Simulation summary

According to HSE, the (001) facet of Ti3CuAl2 in P2/m, no. 10 (13.7-Å-thick slab) (remark: doubtful: it includes the strain energy of another functional's geometry) has a surface energy per unit area of 1.95 J/m².
According to r²SCAN, the (11-20) surface of Co4PtNi2 in R3m (3.8 Å film) has a surface energy per unit area of 2.25 J/m².
At the PET-OMat-S (machine-learned potential) level, the (101) facet of η-manganese(II) nitride (10.9-Å-thick slab) (remark: not the ground state) shows a surface energy per unit area of 1.54 J/m².
At the HSE level, the (11-20) facet of YNbN2 in P6_3/mmc, no. 194 (4.7-Å-thick slab) (remark: doubtful: it includes the strain energy of another functional's geometry) shows a surface energy per unit area of 2.44 J/m².
At the r²SCAN+SOC level, the (11-20) facet of La2Pd2SiAs in P-6m2, no. 187 (8.6-Å-thick slab) (remark: doubtful: it includes the strain energy of another functional's geometry) shows a surface energy per unit area of 1.30 J/m².
According to SevenNet-l3i5 (machine-learned potential), the (110) facet of Sc4PdIn3 in P4/mmm, no. 123 (4.6-Å-thick slab) has a surface energy per unit area of 0.71 J/m².
According to r²SCAN+SOC, the (110) facet of Y2IrIn in P4/mmm, no. 123 (9.7-Å-thick slab) (remark: doubtful: it includes the strain energy of another functional's geometry) has a surface energy per unit area of 1.06 J/m².
At the r²SCAN level, the (101) facet of CsSrBi in P4/nmm, no. 129 (9.6-Å-thick slab) shows a surface energy per unit area of 0.31 J/m².
According to PET-OMat-S (machine-learned potential), the (100) facet of LaCoAl in Pbcm, no. 57 (11.1-Å-thick slab) has a surface energy per unit area of 0.50 J/m².
According to r²SCAN, the (010) facet of Hf6VZn5 in Cmmm, no. 65 (13.9-Å-thick slab) (remark: doubtful) has a surface energy per unit area of 1.81 J/m².
According to BLYP+SOC, the (11-20) surface of CeGa2 in P6/mmm (6.3 Å film) (remark: doubtful: it includes the strain energy of another functional's geometry) has a surface energy per unit area of 0.75 J/m².
At the GGA-PBEsol level, the (11-20) facet of SrCrF6 in R-3m, no. 166 (7.1-Å-thick slab) shows a surface energy per unit area of 0.15 J/m².
According to GGA-PBEsol, the (100) facet of ordered AlAs0.2Sb0.8 in Imm2, no. 44 (4.3-Å-thick slab) has a surface energy per unit area of 0.55 J/m².
At the PET-OMat-S (machine-learned potential) level, the (010) surface of Au2Zn2Al in Cmc21 (13.7 Å film) shows a surface energy per unit area of 0.90 J/m².
According to r²SCAN, the (11-20) facet of NaRhS2 in P-3m1, no. 164 (5.4-Å-thick slab) has a surface energy per unit area of 1.13 J/m².
According to r²SCAN+rVV10, the (100) facet of YCoGe2 in Cmcm, no. 63 (4.1-Å-thick slab) has a surface energy per unit area of 1.45 J/m².
According to HSE, the (100) surface of Ca2Pd6Sb in C2/m (9.5 Å film) (remark: doubtful: it includes the strain energy of another functional's geometry) has a surface energy per unit area of 1.04 J/m².
According to GGA-PBEsol, the (100) facet of HfRuPdGa in I-4m2, no. 119 (8.4-Å-thick slab) has a surface energy per unit area of 2.12 J/m².
At the r²SCAN level, the (100) surface of Ti2Al3 in I4/mmm (4.2 Å film) shows a surface energy per unit area of 1.70 J/m².
According to r²SCAN, the (100) facet of Sc5SbSe5 in C2/m, no. 12 (11.5-Å-thick slab) has a surface energy per unit area of 1.31 J/m².
According to DFT-LDA, the (100) surface of VCuAl in P4/nmm (7.6 Å film) (remark: doubtful: it includes the strain energy of another functional's geometry) has a surface energy per unit area of 2.33 J/m².
At the mBEEF level, the (10-10) facet of Mg3Y3Pt2Al in P-62m, no. 189 (12.9-Å-thick slab) (remark: doubtful: it includes the strain energy of another functional's geometry) shows a surface energy per unit area of 1.23 J/m².
According to r²SCAN, the (11-20) surface of Pb2SnSSe2 in P-3m1 (4.2 Å film) has a surface energy per unit area of 0.18 J/m².
At the GGA-PBEsol level, the (110) facet of YScPd2 in Fm-3m, no. 225 (9.5-Å-thick slab) shows a surface energy per unit area of 1.14 J/m².
At the MACE-MPA-0 (machine-learned potential) level, the (001) facet of LaRhIn2 in Cmcm, no. 63 (4.0-Å-thick slab) shows a surface energy per unit area of 1.01 J/m².
At the GGA-PBEsol level, the (11-20) surface of Th2N2S in P-3m1 (4.0 Å film) shows a surface energy per unit area of 1.24 J/m².
According to SevenNet-l3i5 (machine-learned potential), the (010) facet of ordered Ta0.5Nb0.5W3 in Imm2, no. 44 (6.7-Å-thick slab) has a surface energy per unit area of 3.02 J/m².
At the GGA-PBEsol level, the (001) facet of Rh2B in Pnnm, no. 58 (9.4-Å-thick slab) shows a surface energy per unit area of 2.89 J/m².
At the DFT-LDA level, the (100) surface of Ba2YO3F in P4/nmm (10.8 Å film) (remark: doubtful: it includes the strain energy of another functional's geometry) shows a surface energy per unit area of 0.75 J/m².
According to HSE, the (100) facet of BaIrNiSi2 in I-4m2, no. 119 (8.0-Å-thick slab) (remark: doubtful: it includes the strain energy of another functional's geometry) has a surface energy per unit area of 1.10 J/m².
At the r²SCAN level, the (010) facet of Rh2O3(II)-type indium oxide (11.1-Å-thick slab) shows a surface energy per unit area of 1.58 J/m².
According to r²SCAN, the (100) facet of Mg2Cd3S3Se2 in Imm2, no. 44 (8.3-Å-thick slab) has a surface energy per unit area of 0.49 J/m².